Relaxed structures from a DFT study of Sn substituting for Si at the (113) twin boundary in C54 TiSi2

They can include metastable forms and reference structures, such as a clean host or a free molecule. Learned potentials proposed many of the starting structures, and made any amorphous part.

A bicrystal and its third vector (Si95SnTi48), relaxed in r2SCAN:
144
Lattice="9.5151 0 -0.0082 3.6002 7.5218 -0.0005 -0.0247 0.0101 28.5712" pbc="T T T"
Si 4.847 6.027 0.62
Si 9.606 6.027 0.612
Si 2.334 2.709 0.797
Si 7.091 2.708 0.797
Si 7.17 7.115 0.991
Si 11.927 7.115 0.983
Ti 4.738 3.605 1.321
Ti 9.495 3.605 1.312
Ti 1.093 0.755 1.961
Ti 5.85 0.754 1.96
Si 2.354 4.862 2.131
Si 7.112 4.861 2.131
Si 3.527 1.891 2.764
Si 8.285 1.891 2.764
Si 4.794 5.921 3.017
Si 9.552 5.92 3.009
Si 5.928 3.068 3.508
Si 10.686 3.068 3.5
Ti 7.144 7.049 3.671
Ti 11.901 7.048 3.662
Ti 3.534 4.156 4.305
Ti 8.29 4.156 4.306
Si 1.131 0.715 4.497
Si 5.888 0.715 4.496
Si 5.933 5.315 5.127
Si 10.69 5.315 5.118
Si 3.577 1.808 5.271
Si 8.334 1.808 5.27
Si 3.599 6.424 5.842
Si 8.357 6.424 5.844
Ti 5.938 2.95 6.049
Ti 10.696 2.95 6.042
Ti 2.354 0.05 6.635
Ti 7.111 0.049 6.634
Si 3.539 4.112 6.85
Si 8.299 4.11 6.85
Si 4.708 1.197 7.425
Si 9.468 1.197 7.416
Si 5.982 5.213 7.622
Si 10.742 5.212 7.615
Si 2.406 2.313 8.178
Si 7.162 2.31 8.176
Ti 3.577 6.367 8.383
Ti 8.336 6.365 8.388
Ti 4.763 3.445 8.99
Ti 9.519 3.452 8.984
Si 2.33 0.006 9.184
Si 7.09 0.003 9.18
Si 2.363 4.62 9.804
Si 7.123 4.612 9.802
Si 4.787 1.076 9.948
Si 9.54 1.083 9.928
Si 4.804 5.718 10.497
Si 9.562 5.727 10.508
Ti 2.356 2.27 10.715
Ti 7.122 2.265 10.711
Ti 7.149 6.818 11.343
Ti 11.913 6.834 11.332
Si 9.494 3.455 11.55
Si 4.739 3.437 11.555
Si 1.19 0.471 12.118
Si 5.956 0.468 12.118
Si 2.533 4.423 12.437
Si 7.283 4.391 12.467
Si 3.703 1.523 12.626
Si 8.473 1.541 12.653
Ti 4.798 5.622 12.999
Ti 9.55 5.651 13.033
Ti 10.7 2.71 13.732
Ti 5.933 2.619 13.777
Si 7.223 6.527 13.786
Si 11.973 6.543 13.782
Si 8.106 1.528 14.914
Si 3.665 1.553 14.902
Sn 1.188 0.261 15.109
Si 5.955 4.839 15.101
Si 10.721 4.852 15.102
Si 5.915 0.408 15.288
Ti 3.572 3.962 15.612
Ti 8.318 3.955 15.609
Ti 7.282 6.772 16.277
Ti 11.899 6.787 16.287
Si 5.96 2.69 16.436
Si 10.719 2.736 16.422
Si 4.78 5.632 17.104
Si 9.551 5.633 17.084
Si 3.486 1.62 17.306
Si 8.293 1.623 17.312
Si 2.38 4.474 17.823
Si 7.142 4.469 17.821
Ti 1.163 0.491 18
Ti 5.92 0.493 17.978
Ti 4.775 3.377 18.616
Ti 9.538 3.379 18.613
Si 7.182 6.823 18.808
Si 11.93 6.828 18.81
Si 2.379 2.225 19.44
Si 7.138 2.22 19.431
Si 4.73 5.725 19.597
Si 9.489 5.726 19.584
Si 4.71 1.114 20.156
Si 9.469 1.113 20.154
Ti 2.37 4.587 20.368
Ti 7.128 4.585 20.363
Ti 5.955 7.488 20.945
Ti 10.713 7.488 20.943
Si 4.769 3.423 21.165
Si 9.527 3.426 21.159
Si 3.597 6.342 21.742
Si 8.355 6.34 21.738
Si 2.324 2.325 21.937
Si 7.083 2.325 21.934
Si 5.903 5.224 22.49
Si 10.66 5.226 22.485
Ti 4.73 1.17 22.701
Ti 9.487 1.171 22.696
Ti 3.546 4.087 23.308
Ti 8.303 4.087 23.309
Si 2.379 0.011 23.494
Si 7.135 0.012 23.488
Si 5.946 2.921 24.116
Si 10.702 2.921 24.11
Si 3.521 6.454 24.258
Si 8.278 6.454 24.256
Si 3.502 1.816 24.83
Si 8.259 1.817 24.832
Ti 5.949 5.267 25.026
Ti 10.707 5.267 25.019
Ti 1.148 0.717 25.638
Ti 5.905 0.717 25.638
Si 3.564 4.078 25.878
Si 8.321 4.079 25.879
Si 7.102 7.075 26.421
Si 11.859 7.075 26.413
Si 5.797 3.125 26.783
Si 10.553 3.126 26.776
Si 4.59 6.004 26.93
Si 9.348 6.004 26.922
Ti 3.544 1.882 27.366
Ti 8.301 1.882 27.366
Si 1.133 0.931 28.071
Si 5.89 0.931 28.071
Ti 2.346 4.934 28.069
Ti 7.104 4.933 28.069
